Se on S's site beside a vacancy of S across the layer in free-standing monolayer 2H-WS2 / rev-vdW-DF2 (remark: a lower bound, as the guest's own compounds aren't counted; not checked against measurements) / zero-charge defect formation energy, tungsten-rich growth conditions, solid Se as reference phase: 1.01 eV / zero-charge defect formation energy, sulfur-rich growth conditions, solid Se as reference phase: 3.50 eV
monoclinic O2Zr [P2_1/c, no. 14], Mg–N defect pair (MgZr–NO), charge 0, spin 1/2, on the O site with 3 Zr at a mean 2.09 Å, about C1 symmetry, nucleus: O with 1 N at 1.37 Å, 1 Mg at 2.16 Å and 1 Zr at 2.22 Å, 1.37 Å from the atom with the most spin / r2SCAN on HSE06 geometries / electric quadrupole interaction constant eQV_zz/h of O-17: -12.1 MHz / ∫(ρ↑ − ρ↓) dV over the atom's Voronoi cell: 0.184 electrons